## cubic VRu2Zn in No. 225, (110)-oriented surface, 6.3 Å thin film
r2SCAN results
work function φ: 4.73 eV

## europium vanadate, (001) slab, approx. thickness 11 Å, S instead of the outermost O
HSE06 results
remark: doubtful: the run may have ended in a false, metastable or unconverged electronic or spin state
work function φ: 5.22 eV

## monoclinic Ba2InTe4 in No. 11, (100)-oriented surface, 7.8 Å thin film
SCAN+rVV10 results
remark: doubtful
work function φ: 4.55 eV

## Y4ScSb5, (100) film, about 14 Å thick ({310} on the underlying cubic axes), with La for the outermost Y
HSE06 results
work function φ: 3.62 eV